Task: estimate the HSE06-D3(BJ) on r²SCAN+rVV10 geometries result for one Si atom on free-standing single-layer 1H-WSe<sub>2</sub> with an opposite-face Se divacancy of minimal separation (remark: barely checked against measurements).
Answer: E<sub>ads</sub> at the preferred site (vs. isolated atom, > 0 if bound) 4.84 eV and energy of the deepest site relative to adsorption on the pristine sheet -3.46 eV

Task: estimate the r²SCAN ΔSCF on r²SCAN+rVV10 geometries result for a Cl atom (bonded to Ta; Cl-Ta 2.28 Å; one of 2 alike) of intact adsorbed TaCl5 on bare CoSi2(111), ending in a Si-Co-Si trilayer (coverage 0.91 per nm²) (remark: not checked against measurements; at best metastable, as a reacted form is lower).
Answer: ΔE<sub>B</sub>(Cl 2p3/2) + Φ(adsorbate-free surface), relative to the average over 5 Cl bonded to Ta in gaseous TaCl<sub>5</sub> -2.24 eV, initial-state part of the Cl 2p3/2 shift (relative to Cl bonded to Ta in gaseous TaCl5, a mean over 5 such atoms, after adding the adsorbate-free surface's work function) 0.02 eV and final-state (screening) part of the Cl 2p3/2 shift (relative to Cl bonded to Ta in gaseous TaCl5, a mean over 5 such atoms, after adding the adsorbate-free surface's work function) -2.26 eV

Task: estimate the DFT-r2SCAN result for a defect pair of a P-on-Si substitution and an Al-on-Si substitution in sinoite (Si<sub>2</sub>N<sub>2</sub>O) (in its lowest form at each charge) (remark: not checked against measurements).
Answer: V<sub>rel</sub> (q = 0) 1.7 Å^3, rate of change of formation energy with (001) in-plane biaxial tensile strain at charge 0 -34 meV/% and strain derivative of the defect formation energy under uniaxial tension along [100], charge state 0 -22 meV/%

Q: What does CCSD(T)//ωB97X-D3(BJ) give for the gas-phase dissociative electron attachment e⁻ + Si(OH)(OMe)3 → Si(OH)(OMe)2 + OCH3⁻ (remark: not checked against measurements)?
A: The minimum energy thermochemically required for the reaction at 0 K is 3.88 eV.

Task: estimate the r²SCAN+rVV10 on rescaled rev-vdW-DF2 geometries result for atomic boron incorporated interstitially just below the (110)-oriented W surface (1.8 B atoms/nm², most stable site 2.15 to 4.3 Å deep) (remark: the same calculation in rev-vdW-DF2 missed its lab check on pure metals).
Answer: energy of absorption per B atom from BH<sub>3</sub> gas with release of 3/2 H<sub>2</sub> gas (negative if exothermic) 1.14 eV and ΔE vs. B(ads) 2.39 eV

Q: What does r²SCAN on r²SCAN+rVV10 geometries give for a surface Cu atom (bonded to 9 Cu, and to As of the adsorbate; 0.1 Å above the adsorbate-free surface's top heavy atom) beside intact adsorbed As(NMe2)3 on clean (111) surface of copper (coverage 1.14 per nm²)?
A: The Q<sub>Bader</sub> of Cu (ground state) is -0.02 e and the Bader charge on Cu in the core-hole state, including the charge of the hole is 0.48 e.

Q: What does PBEsol ΔSCF on r²SCAN geometries give for Al on In's site next to Mo on In's site in bixbyite In2O3 [Ia-3] (charge +3, on the In site with 6 O at 2.18 Å and the In site with 6 O at 2.13 to 2.23 Å, atom: Al with 5 O at 1.85 to 1.97 Å, part of the defect) (remark: such values missed their lab check, which had only other elements)?
A: The ΔE<sub>B</sub>(Al 2p) relative to Al_In (q = 0) is 0.96 eV.

Task: estimate the RPBE//r²SCAN+rVV10 result for the reaction NH2* → NH2(g) (desorption of a radical) at a surface C atom on diamond (111) face with all other surface sites capped by H atoms (a neighbouring C bears H, 0.88 nm² cell) (remark: not checked against measurements).
Answer: E<sub>des</sub> 3.04 eV

Q: What does optB88-vdW on rev-vdW-DF2 geometries give for an ordered monolayer of the thiol C11H24S (R-SH → RS* + ½ H2, R = undecyl) on (110) face of bare tantalum (3.72 molecules per nm², 2 per cell) (remark: not checked against measurements)?
A: The per-molecule reaction energy ΔE<sub>r</sub> (from the uncoated surface and gaseous reactant, ΔE<sub>r</sub> < 0 favorable) is -3.90 eV.

Task: estimate the r²SCAN on HSE06 geometries result for Ti on Hf's site next to interstitial Li in monoclinic HfO2 [P21/c] (charge 0, spin 1/2, about C1 symmetry, nucleus: Hf with 7 O at 2.04 to 2.25 Å, 3.37 Å from the atom with the most spin) (remark: hardly checked against measurements for such a metal; the isotropic part lacks core polarization).
Answer: ¹⁷⁷Hf Fermi contact hyperfine interaction 6.18 MHz and axial part (A∥ − A<sub>iso</sub>)/2 of the ¹⁷⁷Hf hyperfine tensor -0.21 MHz

Q: What does ωB97M-V/SMD//B3LYP-D4 give for the breaking of the silicon-silicon bond in Si(SiH<sub>3</sub>)F<sub>2</sub>-SiH<sub>3</sub> (a molecular model of silicon) by the HF<sub>2</sub>⁻ ion in water (2 further explicit waters, etchant at 1 mol/L, associative path) (remark: this method missed its lab check)?
A: The Δ‡G at 25 °C (greatest increase from the reactants or any preceding local minimum) is 58.8 kJ/mol, the log10 of the Eyring rate constant per bond (s⁻¹) at 25 °C and 1 M etchant is 2.5 and the per-bond log_10(k<sub>TST</sub>/L mol⁻¹ s⁻¹) at 25 °C in the dilute limit is 3.3.

Task: estimate the HSE06-D3(BJ)//r²SCAN+rVV10 result for the reaction O-H* + W(NtBu)2(NMe2)2 → O-W(NtBu)(NHtBu)(NMe2)2* (addition across a double bond) on α-cristobalite SiO<sub>2</sub>(101) slab with 4.9 single Si–OH groups per square nanometer of surface (1.63 nm² cell).
Answer: calculated thin-slab band gap including surface states before the reaction 7.76 eV, highest occupied level of the slab relative to the vacuum level before the reaction -9.20 eV, vacuum-referenced LUMO level of the slab prior to the reaction -1.44 eV and calculated post-reaction bandgap of the thin slab with surface states included and the products still adsorbed 4.18 eV

Task: estimate the HSE06 on r²SCAN geometries result for a Zn atom (neighbours O at 1.92, 1.98 and 2.14 Å; H at 1.64 Å; nearest metal Zn at 2.72 Å; 1.64 Å from the defect) at an O vacancy with one H 4.2 Å away (charge -1; as H on metal; the missing O was bonded to 2 In, 1 Ga and 1 Zn; the metals nearest to the vacant site are In at 1.6 Å, In at 2.0 Å, Zn at 2.2 Å, Ga at 3.3 Å and Ga at 3.4 Å) in amorphous InGaZnO4 (remark: such values missed their lab check; a learned potential made the glass; metals trap two of the electrons, and in HSE06 such forms are almost never as stable as charge +1; the sign means little, as η is near 1).
Answer: ⁶⁷Zn NMR quadrupolar coupling parameter C_Q 23.4 MHz and η<sub>Q</sub> 0.95

Q: What does r²SCAN+rVV10 give for rhombohedral Sb<sub>2</sub>Te<sub>3</sub> [R-3m] (tetradymite structure, in tension along [0001], other stresses relaxed)?
A: The gap between the layers (at 10% tensile strain) is 3.869 Å, the gap between the layers (at 12.5% tensile strain) is 4.122 Å and the gap between the layers (at 15% tensile strain) is 4.387 Å.

Q: What does RPBE + harmonic transition-state theory on rescaled rev-vdW-DF2 geometries and vibrations give for O diffusion into the Al/Co-terminated CoAl(110) surface (the most weakly bound atom of an adsorbed layer of 4.4 O atoms/nm² (3 per cell), with the others left on the surface, from its most stable site on the surface to that up to 2.15 Å deep) (remark: not checked against measurements; a lower route may have been missed; the saddle leads to a state with another adatom moved)?
A: The rate constant at 200 °C expressed as log₁₀(k/s⁻¹) is -12.1, the rate constant at 300 °C expressed as log₁₀(k/s⁻¹) is -7.7 and the rate constant at 400 °C expressed as log₁₀(k/s⁻¹) is -4.6.

Task: estimate the r²SCAN ΔSCF on r²SCAN+rVV10 geometries result for a Cl atom (bonded to Ta) of intact adsorbed TaCl5 on bare GaN(10-10) (coverage 1.01 per nm²) (remark: not checked against measurements; partly dissociated, with a bond stretched by over 18%).
Answer: Cl 2p3/2 core-level shift vs. the mean of the 5 Cl atoms bonded to Ta in gas-phase TaCl<sub>5</sub> -2.68 eV, initial-state part of the Cl 2p3/2 BE shift, referenced to Cl bonded to Ta in gaseous TaCl<sub>5</sub>, mean over 5 such atoms -1.25 eV and final-state part of the Cl 2p3/2 XPS binding-energy shift relative to Cl bonded to Ta in isolated TaCl<sub>5</sub>, mean over 5 such atoms -1.43 eV

Q: What does DFT-HSE06 give for an interstitial H atom near the interface of a Si<sub>3</sub>N<sub>4</sub> layer on Si(111) (0.6 Å into the amorphous Si3N4 from interface 1, bonded to 1 N at charge +1, bonded to 1 Si at charge -1) (remark: one site in one model)?
A: The total spin magnetic moment (q = -1) is 0.00 μB, the shortest bond length of the H atom, to Si, charge state -1 is 1.544 Å and the atomic charge of H in the intrinsic atomic orbital basis, charge state -1 is -0.21 e.

Q: What does LAK on r²SCAN geometries give for an O atom (bonded to 1 In, 1 Ga and 2 Zn; 3.93 Å from the defect) at interstitial H (charge +1; as a hydroxyl; nearest metals Ga at 2.3 Å, Zn at 2.4 Å, Zn at 2.4 Å, Ga at 2.7 Å and Zn at 2.7 Å) in amorphous indium gallium zinc oxide with an atomic ratio of In:Ga:Zn = 1:3:2 (remark: such values missed their lab check; a learned potential made the glass)?
A: The electric quadrupole coupling constant C_Q of the O-17 nucleus is -1.95 MHz.

Q: What does r²SCAN+rVV10//rev-vdW-DF2 give for Ir(CH2CHCHCH2)Cp adsorbed on Ir(100) (remark: the same calculation in rev-vdW-DF2 missed its lab check)?
A: The formation energy (against Ir(CH2CHCHCH2)Cp(g)) is -1.89 eV and the formation energy relative to Ir(s), CH<sub>4</sub>(g) and H<sub>2</sub>(g) is 10.76 eV.

Task: estimate the r²SCAN+rVV10 result for the etch step (*Ge)2(*SiH)GeH + I(g) → (*Ge)2(*SiH)Ge• + HI(g) (I• taking H) on (100)-(2×1) Si<sub>0.5</sub>Ge<sub>0.5</sub> with one H on each dimer atom (1.22 nm² cell) (remark: one random arrangement of the alloy; without the halogen atom's spin-orbit coupling).
Answer: change in zero-point energy on adsorption, before reaction -0.08 eV

Q: What does DD-r²SCAN give for C on Al's site next to Y on Al's site in alpha-Al2O3 [R-3c] (in its lowest form at each charge) (remark: not checked against measurements)?
A: The (1+/0) CTL above the VBM is 5.59 eV, the pressure coefficient of the (+1/0) transition level relative to the valence band maximum is -10 meV/GPa and the pressure dependence of the (+1/0) level depth below E<sub>C</sub>, d(E<sub>C</sub> − E<sub>T</sub>)/dP is 60 meV/GPa.

Q: What does DFT-r2SCAN give for diffusion of interstitial In in c-BN (path: the lowest for long-range travel, charge +1) (remark: not checked against measurements)?
A: The migration energy ΔE<sub>m</sub> is 6.38 eV, the activation volume for migration (positive when the barrier increases with pressure) is 0.7 Å^3, the strain derivative of the migration barrier for biaxial strain in the (001) plane (tensile positive), minimum over orientations is -61 meV/%, the biaxial strain sensitivity of the activation energy for migration, (001) plane, tension positive, signed maximum over orientations is 29 meV/%, the minimum strain derivative of the migration barrier over orientations, uniaxial stress along [110] (tensile strain positive) is -193 meV/% and the maximum strain derivative of the migration barrier over orientations, uniaxial stress along [110] (tensile strain positive) is 223 meV/%.

Q: What does HSE06 on r²SCAN geometries give for a Zn atom (bonded to 4 O; 2.69 Å from the defect) at an O vacancy holding two H (charge 0; as two H on metals; the missing O was bonded to 2 In and 2 Zn; nearest metals Zn at 1.9 Å, In at 2.2 Å, In at 2.5 Å, Zn at 2.7 Å and Zn at 3.6 Å) in amorphous In-Zn-O with In:Zn = 1:5 (remark: such values missed their lab check; a learned potential made the glass; the sign means little, as η is near 1)?
A: The ⁶⁷Zn NMR quadrupolar coupling parameter C_Q is -26.7 MHz.

Task: estimate the r²SCAN+rVV10 result for a surface O atom (bonded to 3 Ti, and to Ta of the adsorbate; 0.5 Å below the adsorbate-free surface's top heavy atom) beside the adsorbed product of the step Ta(NMe2)5 → Ta(NMe2)4* + NMe2* on bare anatase TiO2(101) (coverage 0.86 per nm²) (remark: the product may have lower forms).
Answer: minimum O–Ti bond length 1.96 Å, largest bond length d(O–Ti) 2.24 Å and interatomic distance of the O-Ta bond (substrate to adsorbate) 2.46 Å